Calculated properties

| crystal | system | theory | remark | result |
|---|---|---|---|---|
| gaseous 1,3,5-C6H3F3 | name: 1,3,5-trifluorobenzene | B2GP-PLYP-D3(BJ)//ωB97X-D3(BJ) | not checked against measurements; the ion is at best metastable | VDE of the anion 0.45 eV |
| gaseous ClCN | name: cyanogen chloride | r2SCAN-D4//ωB97X-D3(BJ) | not checked against measurements | VDE of the anion 3.91 eV |
| gaseous PdCp | name: (cyclopentadienyl)palladium | ωB97M-V//ωB97X-D3(BJ) | not checked against measurements | E(neutral) − E(anion) at the rearranged anion geometry 1.63 eV |
| gaseous ZrCl(OH) | name: chloro(hydroxo)zirconium | CCSD(T)//ωB97X-D3(BJ) | not checked against measurements | VDE of the anion 1.18 eV |
| gaseous Si(CH2Ph)F3 | name: (benzyl)trifluorosilane | PBE0-D3(BJ)//ωB97X-D3(BJ) | not checked against measurements; the ion is at best metastable | VDE of the anion 1.55 eV |
| gaseous Hf(OH) | name: hydroxohafnium | CCSD(T)//ωB97X-D3(BJ) | not checked against measurements; not a one-electron transition, so may not be a spectrum's first strong band; more diffuse functions might bind the anion more; the ion is at best metastable | VDE of the anion 0.05 eV |
| gaseous Si(tBu)F3 | name: (tert-butyl)trifluorosilane | PBE0-D3(BJ)//ωB97X-D3(BJ) | not checked against measurements; the ion is at best metastable | VDE of the anion 1.66 eV |
| gaseous Ti(OEt) | name: ethoxotitanium | PBE0-D3(BJ)//ωB97X-D3(BJ) | not checked against measurements | VDE of the anion 0.68 eV |
| gaseous C2F5COF | name: pentafluoropropionyl fluoride | r2SCAN-D4//ωB97X-D3(BJ) | not checked against measurements | VDE of the anion 1.92 eV |
| gaseous IrF(NH2) | name: amidofluoroiridium | B2GP-PLYP-D3(BJ)//ωB97X-D3(BJ) | not checked against measurements | VDE of the anion 2.28 eV |
| gaseous nBuSH | name: 1-butanethiol | ωB97M-V//ωB97X-D3(BJ) | not checked against measurements; spin-contaminated; the ion is at best metastable | VDE of the anion (dissociated into weakly bound fragments) 2.51 eV |
| gaseous c-Si5H10 | name: cyclopentasilane | CCSD(T)//ωB97X-D3(BJ) | not checked against measurements | VDE of the anion 0.58 eV |
| gaseous GeMe2F2 | name: difluorodimethylgermane | ωB97M-V//ωB97X-D3(BJ) | not checked against measurements; the ion is at best metastable | VDE of the anion 2.10 eV |
| gaseous iPr | name: isopropyl radical | CCSD(T)//ωB97X-D3(BJ) | not checked against measurements; more diffuse functions might bind the anion more; the ion is at best metastable | VDE of the anion 0.18 eV |
| gaseous ReF | name: rhenium monofluoride | r2SCAN-D4//ωB97X-D3(BJ) | not checked against measurements | VDE of the anion 1.47 eV |
| gaseous RuMeF3 | name: trifluoro(methyl)ruthenium | PBE0-D3(BJ)//ωB97X-D3(BJ) | not checked against measurements | VDE of the anion 3.73 eV |
| gaseous AlH(NEtMe2) | name: (ethyldimethylamine)hydridoaluminium | r2SCAN-D4//ωB97X-D3(BJ) | not checked against measurements; more diffuse functions might bind the anion more; the ion is at best metastable | VDE of the anion (dissociated into weakly bound fragments) 0.51 eV |
| gaseous CoCp(N2) | name: (cyclopentadienyl)(dinitrogen)cobalt | ωB97M-V//ωB97X-D3(BJ) | not checked against measurements; spin-contaminated; not a one-electron transition, so may not be a spectrum's first strong band | VDE of the anion 0.70 eV |
| gaseous CHF2CF2CH2F | name: 1,1,2,2,3-pentafluoropropane | r2SCAN-D4//ωB97X-D3(BJ) | not checked against measurements; not a one-electron transition, so may not be a spectrum's first strong band; the ion is at best metastable | VDE of the anion (dissociated into weakly bound fragments) 4.42 eV |
| gaseous TaCl2(OH) | name: dichloro(hydroxo)tantalum | PBE0-D3(BJ)//ωB97X-D3(BJ) | not checked against measurements | VDE of the anion 1.35 eV |
| gaseous RuCl(CO) | name: carbonylchlororuthenium | ωB97M-V//ωB97X-D3(BJ) | not checked against measurements | VDE of the anion 2.70 eV |
| gaseous Ir(O2CH)2 | name: bis(formato)iridium | B2GP-PLYP-D3(BJ)//ωB97X-D3(BJ) | not checked against measurements; a ground state's spin is unsure; an electronic state is unsure | VDE of the anion 1.84 eV |
| gaseous W(OH)2 | name: dihydroxotungsten | r2SCAN-D4//ωB97X-D3(BJ) | not checked against measurements | VDE of the anion 0.99 eV |
| gaseous Co(MeCp)(CO) | name: carbonyl(methylcyclopentadienyl)cobalt | B2GP-PLYP-D3(BJ)//ωB97X-D3(BJ) | not checked against measurements | VDE of the anion 0.71 eV |